DFT results

When the reaction O-[C3H9Si]* + Ru(acac)3 → O-Ru(acac)2* + [C3H9Si]acac (Ru(acac)3 = tris(acetylacetonato)ruthenium) at a full inhibitor layer of (dimethylamino)trimethylsilane (bound by SiMe3(NMe2) + H* → SiC3H9* + C2H7N; 2.8 per nm²) on amorphous SiO2 with 4.1 OH/nm² (1.45 nm² cell, gas at 10 Pa) is calculated with transition-state theory on r²SCAN+rVV10 (remark: not checked against measurements; crowded by its periodic images; from a constrained structure, not a true saddle; one patch of a glass that a learned potential made; the slab has a lower form; with estimated vibrations), the log10 A (s⁻¹), reaction from the adsorbed state, 250 °C is 10.5 and the log10 of the first-order rate constant for reaction of the adsorbed species, in s⁻¹, at 250 °C is -29.3.
We ran CCSD(T)//ωB97X-D3(BJ) on the gas-phase ligand exchange CrO2Cl2 + Zn(C2H5)2 → CrO2(C2H5)Cl + Zn(C2H5)Cl (remark: not checked against measurements; a species has a lower, rearranged form) and found that its 298 K reaction enthalpy is -108.1 kJ mol⁻¹.
We ran one-shot HSE06 on r²SCAN+rVV10 orbitals and geometries on a free-standing (01-11) film of 2 cation layers cut from hexagonal (P-3m1) La2O3 (indexed on a 3.9 × 3.9 × 6.1 Å cell, bare) (remark: not checked against measurements; the k-mesh can miss a band edge) and found that its mean electron affinity χ of the two faces, referenced to the bulk conduction band minimum is 0.43 eV.
We ran r²SCAN+rVV10//rev-vdW-DF2 on CH2NH on Si-terminated TiSi(210) (b < c < a setting) (remark: the same calculation in rev-vdW-DF2 missed its lab check on binding energies) and found that its harmonic-oscillator adsorption free energy at 10 Pa, 200 °C is -0.42 eV, its harmonic-oscillator adsorption free energy at 10 Pa, 300 °C is -0.14 eV and its harmonic-oscillator adsorption free energy at 10 Pa, 400 °C is 0.13 eV.
When bond scission in HfI3* yielding HfI2* + I* on Si-terminated HfSi(210) (axes chosen so that b < c < a) is calculated with harmonic transition-state theory on r²SCAN+rVV10//rev-vdW-DF2 (remark: the same calculation in rev-vdW-DF2 missed its lab check on barriers), the log10 k_fwd (s⁻¹) at 200 °C is 6.0, the log10 k_fwd (s⁻¹) at 300 °C is 7.1, the log10 k_fwd (s⁻¹) at 400 °C is 7.9 and the log10 of the backward rate constant in site⁻¹ s⁻¹ at 300 °C and unit coverages is 12.8.
We ran harmonic transition-state theory on optB88-vdW//rev-vdW-DF2 on CH3C(C)C(CH3)CO(ads) → CH2C(C)C(CH3)CO(ads) + H(ads) on the Ru(10-15) surface (remark: the same calculation in rev-vdW-DF2 missed its lab check on barriers) and found that its log10 k_fwd (s⁻¹) at 200 °C is 11.4, its log10 k_fwd (s⁻¹) at 300 °C is 11.5, its log10 k_fwd (s⁻¹) at 400 °C is 11.7 and its log10 of the backward rate constant in site⁻¹ s⁻¹ at 300 °C and unit coverages is 6.6.
We ran RPBE ΔSCF on r²SCAN+rVV10 geometries on a surface O atom (bonded to 3 Ti; accepting an H bond from N; 0.1 Å below the adsorbate-free surface's top heavy atom) beside reacted SiMe2(NMe2)2 (turned into C6H19N2Si (with H from the slab, with no bond to the surface)) on TiN(111) with a mixed O/OH termination (O:OH = 2:1) filling all sites of the next N layer (coverage 1.08 per nm²) (remark: its lab check passed, but had no case like this; an idealized termination; other products may be lower; the hole is probably overscreened in this small cell) and found that its O 1s BE (vs. E_F, one-point calibration to experiment) is 530.32 eV.
We ran ωB97M(2)//PBE0-D3(BJ) on the gas-phase reaction HfCl3(NHtBu) → HfCl3(NH2) + Me2C=CH2 (remark: not checked against measurements) and found that its ΔH_298K for the reaction is 82.1 kJ mol⁻¹.
We ran transition-state theory on optB88-vdW//r²SCAN+rVV10 on the reaction N-H* + Hf(NMe2)4 → N-Hf(NMe2)3* + HNMe2 (Hf(NMe2)4 = tetrakis(dimethylamido)hafnium) on amorphous Si2N2O with 1.7 NH2, 3.4 OH and 3.4 NH per nm² (1.18 nm² cell, gas at 10 Pa) (remark: r2SCAN+rVV10 missed its lab check on sticking probabilities; crowded by its periodic images; its edge-sharing tetrahedra may be unusually reactive; one patch of a glass that a learned potential made; the adsorbed molecule has a nearly broken bond; the saddle may be that of another motion; the slab has a lower form; with estimated vibrations) and found that its common logarithm of the net per-site reaction rate in s⁻¹ at 150 °C, competition from other reactions ignored is 2.6, its common logarithm of the net per-site reaction rate in s⁻¹ at 250 °C, competition from other reactions ignored is 0.3, its common logarithm of the net per-site reaction rate in s⁻¹ at 350 °C, competition from other reactions ignored is -1.2 and its common logarithm of the net per-site reaction rate in s⁻¹ at 450 °C, competition from other reactions ignored is -2.3.
We ran RPBE//rev-vdW-DF2 on the reaction CH3O* → CH3* + O* on Ru/Si-terminated CsCl-type RuSi(110) (remark: not checked against measurements) and found that its energy of reaction with all species adsorbed separately is 0.13 eV.
When an O atom (bonded to 1 In and 3 Zn at 1.90 to 2.17 Å) in amorphous In-Zn oxide (In:Zn = 1:1) (defect-free, quenched sample 2) is calculated with r²SCAN with semicore states (remark: such values missed their lab check; a learned potential made the glass), the C_Q (e²qQ/h) of ¹⁷O is 4.30 MHz.
We ran DD-r²SCAN on interstitial Rh in β-Si3N4 [P63/m] (net spin 2 μB at charge +1 and 1 μB at charge 0) (remark: such values missed their lab check) and found that its luminescence band width at 0 K for capture of an electron by the defect with charge +1 is 0.44 eV and its emission FWHM at 0 K for hole capture in charge state 0 is 0.53 eV.
When a free-standing (-111) slab of monoclinic (P21/c) ZrO2 with 6 cation layers (bare, doped with 2 Y for Zr and 1 O vacancy per 44 Å² cell, dopants in the outermost cation layer) is calculated with PBEsol on r²SCAN+rVV10 geometries (remark: the same calculation in r2SCAN+rVV10 missed its lab check), the energy change on moving Y from the middle of the film to this layer (negative if favorable) is -0.949 eV per Y.
When V_O near the a-SiO2/a-InGaZnO4 interface, model 2 (1.8 Å into the amorphous SiO2 from interface 1, total charge +1, reaction: among the atoms of Si-H-Si, a step that breaks In-O, In-O, Zn-O, O-Si and Si-H and forms In-O, In-O, Si-Si and O-H) is calculated with HSE (remark: one path at one site in one model; a more direct path may be much lower; more than one step, with one saddle converged; not checked against measurements), the barrier for the forward reaction is 3.49 eV.
When a (111)-oriented SrTiO3/LaScO3 perovskite superlattice (2 and 2 cation planes in turn, stress-free, space group P1) is calculated with r²SCAN+rVV10 (remark: not checked against measurements), the effective coordination number (ECoN) of La is 7.7, the maximum displacement d_max of La from its ideal site is 0.22 angstrom, the ⟨Ti–X⟩ bond length is 1.960 angstrom, the minimum first-shell bond length R_min of Ti is 1.870 angstrom, the effective coordination number (ECoN) of Ti is 5.8 and the maximum displacement d_max of Ti from its ideal site is 0.10 angstrom.
When a free pair of neutral indium and hafnium atoms (lowest electronic state found, head-on collision, by centre-of-mass energy) is calculated with scalar-relativistic CCSD(T) (remark: not checked against measurements; lacks spin-orbit coupling, which matters here; less sure, as one determinant describes the pair poorly), the minimum interatomic separation R_min in a collision at 1 eV is 2.190 angstrom, the minimum interatomic separation R_min in a collision at 3 eV is 2.051 angstrom and the minimum interatomic separation R_min in a collision at 10 eV is 1.807 angstrom.